First-principles data

crystal  space group  system  method  maximum host-atom displacement [Å]
Rb2P3  Fmmm  neutral F interstitial, 30-atom cell  r²SCAN  0.336